Computed values

orthorhombic Y2FeIrGa4 [Amm2], neutral antisite Fe on the Ga sublattice (Fe_{Ga}) (next to 1 Fe, 1 Ga and 2 Ir), supercell of 32 atoms; DFT-HSE06 (remark: not the ground state); electronic DOS in a window of about ±0.4 eV centered on the Fermi energy 0.361 states/eV per atom; degree of spin polarisation around EF -0.39 %; total spin magnetic moment of the cell 14.59 μ_B; maximum local spin moment 3.374 μ_B
monoclinic Li4Ca3Si2N6 [C2/m], neutral Li monovacancy (V_{Li}), supercell size: 30 atoms, reference: pure elements; DFT-HSE06 (remark: doubtful: it includes the strain energy of another functional's geometry); E_form 2.94 eV
Mg3Y3AgCuZn [P3], Al substituting for Zn, 1 in 6; BEEF-vdW; electronic DOS in a window of about ±0.4 eV centered on the Fermi energy 0.847 states/eV per atom
triclinic InAl2B2As5 [P1], neutral antisite B on the Al sublattice (B_{Al}) (site 1 of 2), supercell size: 30 atoms, reference: pure elements; DFT (LDA) (remark: doubtful: it includes the strain energy of another functional's geometry); E_form 1.81 eV
monoclinic Li3AlGa2O6 (010) surface [Cm], thickness t = 9.2 Å; DFT-HSE06; EA 3.46 eV
rhombohedral Mo2CoNiSi2 (11-20) surface [R3m], thickness t = 3.9 Å; DFT-PBEsol; work function φ 4.75 eV
tetragonal Sr2SnO4 [P42/ncm], S replacing O (S_{O}) (site 2 of 3), substitution level 1/16; DFT-PBEsol; ΔE_sub 3.61 eV
Sr2In3Bi2 [C2/m], (110) surface, 9.5 Å film; HSE12+SOC; electronic DOS in a window of about ±0.2 eV centered on the Fermi energy 0.351 states/eV per atom
rhombohedral Sc4Rh2CuZn (10-10) surface [R-3m], thickness t = 3.9 Å; SG4 (remark: doubtful: it includes the strain energy of another functional's geometry); surface energy σ 1.63 J m-2
orthorhombic ordered In0.5Ga0.5As [Pmm2]; evGW0@r2SCAN; calculated widest DOS gap near the Fermi level EF 0.691 eV; calculated occupied-unoccupied gap 0.691 eV; vs measured: In0.5Ga0.5As (alloy, F-43m): band gap 0.75 eV
trigonal ordered Hf0.5Ti0.5Se2 [P-3m1], Sc replacing Hf (Sc_{Hf}), substitution level 1/6; DFT (LDA); calculated occupied-unoccupied gap 0.000 eV
orthorhombic Ge9C (100) surface [Imm2], thickness t = 7.7 Å; DFT-HSE06; calculated minimum direct energy gap 0.737 eV
Cr2InSe4 [I41/amd]; SCAN+rVV10; electronic DOS in a window of about ±0.4 eV centered on the Fermi energy 0.340 states/eV per atom; degree of spin polarisation around EF 41.39 %; maximum local spin moment 3.311 μ_B
rhombohedral Ti4MoC5 [R-3m], Hf replacing Ti (Hf_{Ti}) (site 1 of 2), substitution level 1/16; DFT-PBEsol; ΔE_sub 0.28 eV
tetragonal HfSe [I41md], Pb replacing Hf (Pb_{Hf}), substitution level 1/18; r2SCAN+rVV10 (remark: doubtful: it includes the strain energy of another functional's geometry); ΔE_sub 3.81 eV
orthorhombic RbKZnSi [Amm2]; SevenNet-0+D3(BJ) (machine-learned potential); G_Hill 6.24 GPa; Hill-averaged Young's modulus 16.68 GPa; highest zone-center phonon frequency of the computed cell 315.1 cm-1; Poisson's ratio (Hill) 0.336; polycrystalline longitudinal sound velocity 2.939 km s⁻¹; transverse elastic wave velocity in the polycrystal 1.461 km s⁻¹